Relaxed structures from a DFT study of a Si vacancy near the interface of Si3N4 on Si(001)

They can include metastable forms and reference structures, such as a clean host or a free molecule. Learned potentials proposed many of the starting structures, and made any amorphous part.

A periodic cell (H18N72Si162, charge +1, net moment 1 μB), relaxed in r2SCAN:
252
Lattice="11.5491 0 0 0 11.5491 0 0.5542 0.4135 28.1478" pbc="T T T"
N 6.864 3.539 0.019
N 11.405 5.043 0.089
Si 6.57 8.96 0.055
N 6.564 10.646 0.131
H 0.106 6.01 0.263
N 4.039 3.944 0.457
N 4.161 0.234 0.582
Si 9.722 0.463 0.793
Si 9.929 4.572 0.982
Si 9.725 8.468 0.97
Si 2.484 3.47 1.141
Si 5.643 3.806 1.204
Si 2.553 11.527 1.244
Si 2.821 7.736 1.319
Si 5.652 11.424 1.418
Si 5.214 7.844 1.548
Si 9.977 2.38 2.206
Si 2.132 5.673 2.329
Si 9.777 6.402 2.374
Si 5.889 5.815 2.495
Si 9.639 10.211 2.476
Si 6 1.93 2.568
Si 2.171 9.642 2.576
Si 2.276 1.818 2.701
Si 5.724 9.685 2.932
Si 8.046 2.176 3.706
Si 0.197 6.067 3.684
Si 0.21 2.164 3.774
Si 7.876 6.058 3.754
Si 0.105 9.891 3.76
Si 3.972 5.779 3.873
Si 7.836 9.855 3.947
Si 4.156 1.942 4.046
Si 3.847 9.741 4.22
Si 0.196 4.125 5.091
Si 7.94 4.092 5.096
Si 0.18 7.928 5.127
Si 0.176 0.241 5.172
Si 7.903 0.288 5.202
Si 7.862 7.886 5.226
Si 4.059 3.939 5.288
Si 3.96 7.701 5.308
Si 4.015 0.134 5.482
Si 2.075 4.043 6.544
Si 6.036 4.045 6.54
Si 9.841 4.081 6.489
Si 9.821 7.848 6.531
Si 9.82 0.208 6.568
Si 2.031 7.848 6.599
Si 5.944 7.841 6.583
Si 2.02 0.216 6.668
Si 6.027 0.202 6.663
Si 9.827 2.184 7.885
Si 2.068 5.934 7.949
Si 5.99 5.938 7.946
Si 9.829 5.946 7.937
Si 2.076 9.776 7.942
Si 5.989 9.766 7.94
Si 9.819 9.782 7.876
Si 2.051 2.167 7.963
Si 5.995 2.164 7.957
Si 4.024 2.167 9.264
Si 7.932 2.185 9.287
Si 11.697 2.18 9.319
Si 0.186 5.926 9.339
Si 7.9 5.948 9.315
Si 4.03 5.96 9.264
Si 4.033 9.788 9.261
Si 7.923 9.755 9.271
Si 11.704 9.755 9.286
Si 4.032 0.194 10.55
Si 7.943 0.196 10.52
Si 11.698 0.183 10.545
Si 4.019 4.074 10.662
Si 7.881 4.066 10.739
Si 11.725 7.849 10.694
Si 4.036 7.862 10.651
Si 7.926 7.86 10.684
Si 11.753 4.056 10.763
Si 6.014 0.227 11.815
Si 2.073 0.215 11.852
Si 9.815 11.677 11.925
Si 2.121 7.889 12.04
Si 5.97 7.882 12.008
Si 2.174 4.082 12.119
Si 5.892 4.071 12.076
Si 9.818 4.066 12.094
Si 9.823 7.781 12.093
Si 6 9.91 13.205
Si 2.168 2.044 13.314
Si 5.87 2.042 13.294
Si 9.824 2.043 13.258
Si 9.857 9.77 13.317
Si 2.129 9.907 13.263
Si 2.114 6.022 13.524
Si 5.933 6.002 13.471
Si 9.822 5.906 13.599
Si 4.092 10.5 14.44
Si 7.852 2.006 14.505
Si 11.755 2.037 14.574
Si 7.898 9.683 14.601
Si 4.028 1.442 14.685
Si 11.782 9.812 14.674
Si 4.042 6.517 14.782
Si 7.804 5.807 14.907
Si 11.79 5.957 14.997
Si 8.043 11.659 15.829
Si 4.149 8.669 15.892
Si 11.823 11.747 15.996
Si 7.782 3.679 16.095
Si 11.709 3.802 16.091
Si 7.841 7.834 16.101
Si 0.334 8.036 16.23
Si 3.799 2.149 16.987
H 9.614 9.813 17.127
Si 9.842 0.681 17.307
Si 9.769 3.158 17.281
Si 9.781 8.329 17.302
Si 5.964 8.461 17.377
Si 2.398 8.767 17.393
Si 2.093 0.377 17.575
Si 6.179 2.904 17.72
Si 6.696 11.519 17.664
Si 1.665 3.149 17.809
N 6.224 10.009 18.226
N 2.172 10.32 18.3
N 2.797 7.447 18.477
N 6.616 1.339 18.639
N 1.3 1.57 18.62
N 5.634 7.284 18.602
H 6.373 6.594 18.702
N 9.77 3.962 18.887
N 6.613 4.16 18.926
H 11.617 7.192 18.854
N 1.307 4.456 18.955
H 6.256 9.883 19.24
Si 4.176 6.774 19.339
N 3.999 5.038 19.392
Si 1.388 7.343 19.49
N 11.141 9.912 19.457
Si 9.921 11.165 19.488
Si 9.821 8.727 19.616
Si 8.201 4.018 19.707
Si 11.295 4.223 19.789
Si 1.258 10.169 19.818
N 8.738 10.072 20.127
Si 0.625 1.33 20.213
Si 5.323 4.2 20.154
Si 2.461 4.862 20.24
Si 6.504 1.619 20.369
N 10.541 0.809 20.482
N 1.675 8.728 20.512
N 5.099 2.59 20.669
N 7.835 2.625 20.735
N 0.425 2.919 20.725
H 9.914 1.559 20.762
N 1.774 6.329 20.761
H 3.996 10.244 20.904
N 1.541 11.521 20.888
N 9.281 7.765 20.973
N 8.367 5.068 21.083
N 4.19 7.141 21.134
N 10.94 5.102 21.271
H 6.033 8.444 21.349
H 6.526 5.674 21.542
Si 2.609 7.713 21.502
N 6.021 0.516 21.601
N 5.76 5.015 21.62
Si 8.333 9.205 21.598
Si 9.582 6.169 21.678
N 6.598 9.211 21.717
N 3.08 4.345 21.79
N 3.98 10.39 21.913
Si 11.235 3.549 22.104
Si 8.279 3.648 22.064
Si 4.865 1.754 22.186
Si 4.293 5.665 22.186
Si 2.637 11.458 22.276
N 3.155 1.559 22.39
Si 5.688 10.534 22.353
N 9.77 2.863 22.455
H 11.597 8.79 22.501
Si 2.495 3.099 22.849
H 11.024 11.573 22.81
N 11.307 7.975 23.03
N 2.422 8.07 23.091
N 0.815 3.052 23.247
N 8.965 9.547 23.22
N 9.284 6.429 23.413
N 5.436 2.023 23.826
N 7.951 3.836 23.765
Si 9.822 8.095 23.827
N 2.101 10.823 23.838
N 10.895 11.528 23.822
N 8.218 0.956 23.866
N 4.237 5.936 23.889
Si 1.107 7.421 23.908
Si 9.08 2.438 23.954
N 6.05 10.805 24.045
N 1.365 5.778 24.067
Si 9.23 11.09 24.181
H 4.441 7.9 24.271
Si 2.672 9.226 24.321
N 3.094 3.531 24.371
Si 6.585 0.872 24.459
H 0.614 5.272 24.533
Si 8.394 5.356 24.506
Si 2.835 5.204 24.735
N 4.305 8.812 24.699
Si 0.8 11.536 24.79
Si 11.969 2.739 24.865
N 7.045 6.328 24.896
Si 5.503 5.646 25.015
N 10.262 2.513 25.114
Si 4.471 2.799 25.078
N 1.402 8.413 25.311
Si 5.552 9.755 25.328
N 1.292 1.484 25.543
N 10.098 8.401 25.549
N 5.244 4.146 25.79
N 11.946 4.094 25.906
N 8.809 10.841 25.855
N 9.131 4.922 26.027
N 6.576 1.011 26.199
N 11.898 10.701 26.155
N 3.926 1.734 26.32
Si 10.308 3.746 26.272
N 6.979 8.847 26.299
Si 11.671 9.024 26.263
Si 8.823 9.229 26.357
N 2.814 5.345 26.474
Si 6.761 7.086 26.459
N 4.736 10.577 26.546
N 5.184 6.529 26.562
Si 2.308 1.72 26.948
Si 5.035 0.636 27.011
H 4.023 10.047 27.029
Si 8.007 11.944 27.037
Si 4.44 5.071 27.066
Si 1.42 4.586 27.159
H 10.263 3.283 27.656
Si 8.586 5.102 27.696
N 7.778 6.593 27.707
Si 12.007 11.068 27.832
N 9.045 1.336 27.896
N 2.059 3.191 27.936
H 2.997 8.34 28.036
N 11.616 9.233 28.031
N 2.043 11.886 28.001
H 7.761 2.986 28.112
H 8.373 7.324 28.087
N 8.851 9.006 28.065

A periodic cell (H18N72Si162, charge -2), relaxed in r2SCAN:
252
Lattice="11.5491 0 0 0 11.5491 0 0.5542 0.4135 28.1478" pbc="T T T"
N 6.866 3.55 0.03
Si 6.57 8.963 0.04
N 11.41 5.046 0.092
N 6.569 10.65 0.126
H 0.118 6.009 0.273
N 4.041 3.951 0.461
N 4.164 0.238 0.573
Si 9.72 0.475 0.786
Si 9.931 4.58 0.985
Si 9.726 8.482 0.965
Si 2.485 3.476 1.142
Si 5.642 3.816 1.212
Si 2.556 11.534 1.236
Si 2.821 7.742 1.318
Si 5.653 11.429 1.409
Si 5.214 7.851 1.54
Si 9.972 2.387 2.21
Si 2.131 5.686 2.342
Si 9.777 6.414 2.377
Si 5.887 5.828 2.507
Si 9.636 10.224 2.471
Si 5.994 1.934 2.57
Si 2.17 9.652 2.568
Si 2.273 1.822 2.699
Si 5.716 9.694 2.923
Si 8.037 2.184 3.712
Si 0.191 6.083 3.701
Si 0.207 2.17 3.776
Si 7.876 6.075 3.768
Si 0.105 9.905 3.753
Si 3.969 5.796 3.888
Si 7.826 9.87 3.937
Si 4.149 1.951 4.05
Si 3.842 9.755 4.215
Si 0.186 4.128 5.098
Si 7.93 4.099 5.104
Si 0.171 7.958 5.138
Si 0.172 0.245 5.176
Si 7.891 0.291 5.206
Si 7.854 7.917 5.234
Si 4.048 3.948 5.296
Si 3.951 7.726 5.32
Si 4.006 0.143 5.486
Si 9.83 4.076 6.498
Si 9.81 7.9 6.544
Si 9.81 0.2 6.566
Si 2.061 4.054 6.556
Si 6.023 4.054 6.551
Si 2.022 7.879 6.614
Si 5.934 7.871 6.597
Si 2.012 0.227 6.677
Si 6.016 0.21 6.672
Si 9.811 2.156 7.886
Si 2.049 5.958 7.948
Si 5.972 5.957 7.944
Si 9.813 5.976 7.896
Si 9.807 9.818 7.943
Si 2.036 2.175 7.977
Si 5.98 2.168 7.97
Si 2.066 9.803 7.976
Si 5.976 9.79 7.974
Si 4.008 2.179 9.281
Si 7.921 2.156 9.294
Si 11.673 2.159 9.326
Si 4.009 5.986 9.265
Si 7.904 5.974 9.28
Si 11.693 5.966 9.309
Si 4.021 9.82 9.303
Si 7.892 9.788 9.338
Si 11.711 9.796 9.351
Si 4.016 0.228 10.609
Si 7.873 0.223 10.633
Si 11.731 0.217 10.657
Si 3.996 4.098 10.655
Si 7.909 4.079 10.665
Si 11.675 4.078 10.687
Si 7.898 7.849 10.697
Si 4.017 7.881 10.671
Si 11.709 7.856 10.711
Si 2.127 0.268 12.006
Si 5.925 0.278 11.973
Si 2.058 4.108 12.011
Si 5.955 4.1 11.968
Si 5.95 7.883 12.03
Si 9.798 11.705 11.979
Si 9.792 4.085 12.088
Si 9.797 7.8 12.104
Si 2.099 7.899 12.063
Si 9.801 2.085 13.295
Si 2.126 9.883 13.339
Si 5.937 9.879 13.273
Si 2.174 2.212 13.382
Si 5.839 2.219 13.358
Si 5.923 5.948 13.423
Si 9.794 9.779 13.351
Si 2.104 5.968 13.465
Si 9.805 5.926 13.606
Si 7.834 2.05 14.549
Si 11.741 2.06 14.609
Si 4.064 10.061 14.637
Si 7.844 9.772 14.658
Si 11.726 9.797 14.685
Si 4.005 2.857 14.791
Si 4.027 5.664 14.808
Si 7.781 5.846 14.905
Si 11.801 5.918 14.975
Si 4.091 8.142 15.859
Si 7.778 11.736 15.94
Si 11.663 11.729 16.002
Si 7.83 3.748 16.119
Si 7.748 7.887 16.116
Si 11.806 3.794 16.152
Si 11.856 7.991 16.22
Si 3.972 1.881 16.985
H 9.612 9.784 17.13
Si 9.68 0.69 17.262
Si 9.812 3.186 17.271
Si 9.738 8.291 17.273
Si 1.998 0.319 17.431
Si 5.833 8.523 17.387
Si 2.399 8.689 17.358
Si 5.918 11.79 17.421
Si 6.18 3.021 17.741
Si 1.847 3.108 17.861
N 5.894 10.138 18.089
N 2.151 10.26 18.229
N 2.791 7.429 18.526
N 6.602 1.403 18.597
N 1.303 1.52 18.575
N 5.659 7.386 18.709
H 6.402 6.694 18.756
N 9.805 3.975 18.902
H 11.602 7.172 18.88
H 6.536 10.103 18.887
N 6.681 4.272 18.974
N 1.341 4.44 18.994
N 4.035 5.077 19.432
Si 4.197 6.809 19.373
N 11.128 9.907 19.427
Si 9.886 11.157 19.408
Si 1.377 7.33 19.509
Si 9.831 8.706 19.584
Si 8.24 4.042 19.715
Si 11.33 4.204 19.786
Si 1.257 10.151 19.752
N 8.719 10.034 20.082
Si 0.616 1.295 20.151
Si 5.38 4.248 20.162
Si 2.486 4.881 20.245
Si 6.516 1.637 20.293
N 10.526 0.773 20.443
N 1.645 8.732 20.524
H 9.904 1.548 20.651
N 5.136 2.642 20.688
N 7.854 2.633 20.732
N 0.419 2.87 20.718
N 1.767 6.332 20.795
H 4.008 10.218 20.887
N 1.546 11.501 20.853
N 9.326 7.763 20.989
N 8.4 5.071 21.118
H 6.121 8.629 21.078
N 4.179 7.16 21.171
N 10.969 5.075 21.291
Si 2.597 7.722 21.502
N 6.031 0.538 21.575
H 6.526 5.735 21.578
Si 8.356 9.207 21.573
N 5.783 5.05 21.661
Si 9.618 6.158 21.685
N 3.089 4.361 21.81
N 6.628 9.197 21.757
N 3.995 10.391 21.894
Si 11.243 3.514 22.088
Si 8.29 3.639 22.06
Si 4.89 1.774 22.155
Si 4.298 5.686 22.188
Si 2.644 11.462 22.224
Si 5.71 10.551 22.313
N 3.173 1.56 22.376
H 11.603 8.739 22.426
N 9.779 2.85 22.474
Si 2.507 3.097 22.834
H 11.023 11.59 22.8
N 11.32 7.989 23.047
N 2.425 8.083 23.097
N 0.826 3.047 23.247
N 8.974 9.555 23.22
N 9.304 6.432 23.431
N 5.442 2.03 23.823
N 7.963 3.834 23.777
Si 9.828 8.103 23.817
N 2.112 10.839 23.821
N 10.902 11.541 23.814
N 8.226 0.958 23.877
N 4.234 5.946 23.904
Si 1.117 7.434 23.913
Si 9.088 2.441 23.96
N 6.06 10.811 24.026
N 1.369 5.792 24.082
H 4.445 7.921 24.244
Si 9.237 11.093 24.17
Si 2.677 9.246 24.306
Si 6.587 0.878 24.441
N 3.094 3.53 24.373
H 0.605 5.276 24.505
Si 8.405 5.356 24.501
Si 2.838 5.204 24.729
N 4.306 8.817 24.705
Si 0.811 11.544 24.77
Si 11.975 2.744 24.858
N 7.051 6.323 24.903
Si 5.506 5.647 25.011
N 10.269 2.509 25.128
Si 4.476 2.802 25.065
N 1.415 8.428 25.32
Si 5.557 9.767 25.302
N 1.296 1.49 25.544
N 10.107 8.407 25.55
N 5.248 4.147 25.792
N 11.951 4.095 25.909
N 8.821 10.845 25.855
N 9.137 4.923 26.036
N 11.903 10.715 26.143
N 6.579 1.01 26.191
N 3.932 1.74 26.317
Si 10.315 3.746 26.275
N 6.988 8.85 26.295
Si 11.676 9.037 26.253
Si 8.832 9.234 26.35
N 2.82 5.345 26.477
Si 6.767 7.087 26.455
N 4.751 10.58 26.537
N 5.193 6.529 26.57
Si 2.314 1.728 26.939
Si 8.009 0.398 27.026
Si 5.041 0.64 26.999
H 4.024 10.05 27
Si 4.446 5.072 27.063
Si 1.425 4.59 27.156
H 10.277 3.296 27.665
Si 8.591 5.108 27.697
N 7.784 6.599 27.709
Si 12.007 11.083 27.817
N 9.037 1.346 27.894
N 2.063 3.195 27.937
H 2.992 8.34 28.036
N 11.615 9.253 28.025
N 2.045 11.894 27.995
H 7.759 2.995 28.118
H 8.381 7.332 28.082
N 8.853 9.011 28.062

A periodic cell (H18N72Si162, charge -4), relaxed in r2SCAN:
252
Lattice="11.5491 0 0 0 11.5491 0 0.5542 0.4135 28.1478" pbc="T T T"
N 6.852 3.543 0.009
Si 6.569 8.954 0.05
N 11.39 5.038 0.067
N 6.555 10.641 0.111
H 0.146 5.97 0.32
N 4.036 3.939 0.447
N 4.156 0.217 0.557
Si 9.709 0.463 0.802
Si 9.918 4.571 0.983
Si 9.722 8.471 0.969
Si 2.476 3.473 1.146
Si 5.637 3.806 1.212
Si 2.544 11.523 1.237
Si 2.821 7.737 1.331
Si 5.643 11.418 1.413
Si 5.21 7.834 1.543
Si 9.969 2.384 2.22
Si 2.132 5.677 2.35
Si 9.775 6.404 2.375
Si 5.89 5.809 2.511
Si 9.637 10.218 2.476
Si 5.986 1.926 2.575
Si 2.157 9.643 2.577
Si 2.262 1.811 2.695
Si 5.719 9.678 2.926
Si 8.033 2.171 3.721
Si 0.186 6.052 3.707
Si 0.199 2.15 3.789
Si 7.878 6.048 3.77
Si 0.095 9.879 3.776
Si 3.968 5.782 3.894
Si 7.832 9.845 3.946
Si 4.137 1.94 4.05
Si 3.84 9.728 4.22
Si 0.192 4.108 5.122
Si 7.937 4.083 5.13
Si 0.164 0.226 5.204
Si 7.897 0.271 5.224
Si 0.174 7.916 5.164
Si 4.046 3.932 5.314
Si 3.946 7.7 5.343
Si 7.858 7.882 5.252
Si 4.004 0.123 5.489
Si 9.842 4.062 6.534
Si 9.806 0.184 6.61
Si 2.068 4.022 6.59
Si 6.022 4.037 6.576
Si 2.019 7.827 6.646
Si 5.935 7.832 6.618
Si 9.813 7.841 6.573
Si 2.014 0.188 6.697
Si 6.011 0.188 6.687
Si 9.816 2.158 7.929
Si 9.803 9.765 7.94
Si 2.054 2.139 8.001
Si 5.976 2.148 7.99
Si 2.062 5.917 7.996
Si 5.968 5.928 7.986
Si 9.816 5.938 7.977
Si 2.068 9.758 7.99
Si 5.972 9.756 7.98
Si 4.017 2.139 9.322
Si 7.913 2.161 9.33
Si 4.014 5.942 9.329
Si 7.893 9.732 9.337
Si 4.02 9.763 9.319
Si 11.694 2.148 9.362
Si 7.879 5.935 9.359
Si 11.724 5.927 9.384
Si 11.702 9.737 9.351
Si 4.026 0.169 10.617
Si 7.902 0.178 10.589
Si 11.708 0.163 10.622
Si 4.005 4.049 10.725
Si 4.021 7.844 10.731
Si 7.849 4.049 10.781
Si 11.734 4.043 10.788
Si 7.867 7.827 10.766
Si 11.747 7.836 10.782
Si 2.083 0.193 11.947
Si 5.983 0.202 11.915
Si 9.796 11.669 11.97
Si 5.883 4.033 12.139
Si 9.795 4.053 12.118
Si 5.919 7.835 12.137
Si 9.802 7.78 12.126
Si 2.131 4.066 12.16
Si 2.144 7.872 12.178
Si 9.771 2.039 13.3
Si 5.942 9.885 13.313
Si 5.774 2.022 13.387
Si 2.163 2.053 13.383
Si 9.814 9.761 13.364
Si 2.193 9.912 13.4
Si 5.842 5.925 13.586
Si 9.808 5.908 13.617
Si 2.192 5.961 13.625
Si 7.799 1.96 14.544
Si 11.715 1.999 14.596
Si 7.868 9.743 14.675
Si 11.757 9.808 14.699
Si 4.128 10.529 14.686
Si 3.92 1.544 14.924
Si 7.792 5.821 14.925
Si 11.792 5.928 14.994
Si 4.034 6.016 15.187
Si 4.186 8.513 15.885
Si 7.82 11.687 15.981
Si 7.829 3.699 16.081
Si 11.734 3.777 16.1
Si 7.783 7.858 16.135
Si 11.686 11.719 16.051
Si 0.339 8.005 16.232
Si 3.966 3.374 16.541
H 9.61 9.788 17.158
Si 9.701 0.674 17.27
Si 9.793 3.141 17.259
Si 9.767 8.296 17.276
Si 2.118 0.349 17.384
Si 2.441 8.755 17.366
Si 5.896 11.609 17.407
Si 5.928 8.545 17.464
Si 6.144 3.074 17.646
Si 1.811 3.221 17.747
N 2.166 10.304 18.25
N 6.143 10.079 18.276
N 6.344 1.454 18.505
N 1.52 1.619 18.549
N 2.811 7.466 18.515
H 6.319 6.52 18.59
N 5.682 7.309 18.684
N 9.797 3.983 18.872
N 6.64 4.274 18.925
N 1.334 4.499 18.936
H 11.61 7.207 18.869
H 6.934 10.07 18.93
N 4.017 5.089 19.425
Si 4.199 6.82 19.357
N 11.151 9.907 19.435
Si 9.932 11.168 19.391
Si 1.389 7.365 19.486
Si 9.85 8.714 19.583
Si 8.217 4.046 19.656
Si 11.327 4.236 19.743
Si 1.275 10.175 19.75
Si 0.721 1.352 20.084
N 8.764 10.064 20.106
Si 6.437 1.657 20.219
Si 5.365 4.271 20.152
Si 2.466 4.899 20.229
N 10.621 0.83 20.341
H 9.995 1.612 20.504
N 1.658 8.755 20.523
N 7.824 2.618 20.645
N 5.108 2.681 20.696
N 0.467 2.92 20.673
N 1.756 6.353 20.773
N 1.578 11.534 20.831
H 4.007 10.241 20.87
N 9.318 7.766 20.979
H 6.156 8.694 20.995
N 8.386 5.056 21.07
N 4.173 7.171 21.159
N 10.954 5.083 21.259
N 6.008 0.556 21.531
Si 2.595 7.733 21.492
N 5.779 5.076 21.643
H 6.504 5.778 21.555
Si 8.368 9.217 21.572
Si 9.594 6.153 21.656
N 6.637 9.215 21.729
N 3.072 4.382 21.796
N 3.996 10.396 21.881
Si 11.242 3.514 22.044
Si 8.285 3.609 21.993
Si 4.89 1.789 22.149
Si 4.287 5.699 22.175
Si 2.652 11.473 22.216
Si 5.711 10.566 22.284
N 3.174 1.573 22.371
N 9.778 2.818 22.401
H 11.596 8.733 22.42
Si 2.501 3.11 22.817
H 11.027 11.585 22.787
N 11.316 7.983 23.04
N 2.421 8.081 23.089
N 0.818 3.052 23.216
N 8.972 9.547 23.217
N 9.29 6.422 23.404
N 7.972 3.819 23.714
N 5.444 2.031 23.813
Si 9.822 8.091 23.809
N 2.109 10.839 23.805
N 10.9 11.531 23.8
N 8.227 0.95 23.852
Si 9.095 2.43 23.905
N 4.224 5.944 23.891
Si 1.115 7.436 23.909
N 6.061 10.815 23.998
N 1.36 5.793 24.078
H 4.448 7.924 24.212
Si 9.236 11.085 24.164
Si 2.678 9.246 24.296
Si 6.59 0.878 24.433
N 3.086 3.53 24.358
H 0.6 5.282 24.518
Si 8.392 5.336 24.469
Si 2.831 5.204 24.724
N 4.311 8.817 24.676
Si 11.978 2.745 24.833
Si 0.807 11.54 24.763
N 7.04 6.306 24.873
Si 5.494 5.641 24.999
N 10.271 2.514 25.074
Si 4.467 2.795 25.055
N 1.414 8.433 25.309
Si 5.566 9.764 25.278
N 1.295 1.49 25.522
N 10.102 8.399 25.537
N 5.238 4.141 25.776
N 8.813 10.837 25.841
N 11.944 4.088 25.893
N 9.116 4.896 26.003
N 11.896 10.715 26.135
N 6.579 1.005 26.178
Si 10.304 3.731 26.247
Si 11.672 9.037 26.25
N 3.929 1.729 26.3
N 6.986 8.841 26.26
Si 8.822 9.225 26.341
Si 6.765 7.082 26.43
N 2.813 5.341 26.466
N 4.745 10.577 26.503
N 5.189 6.522 26.55
Si 2.31 1.72 26.931
Si 5.038 0.629 26.992
H 4.052 10.029 26.996
Si 8.006 11.938 27.024
Si 1.417 4.58 27.149
Si 4.44 5.065 27.058
H 10.258 3.267 27.629
Si 8.585 5.094 27.678
N 7.79 6.592 27.669
Si 11.998 11.08 27.82
N 9.044 1.332 27.879
N 2.063 3.186 27.917
H 2.986 8.336 28.047
N 8.847 9.006 28.048
N 11.605 9.246 28.012
N 2.043 11.886 27.978
H 7.746 2.989 28.106
H 8.374 7.322 28.067
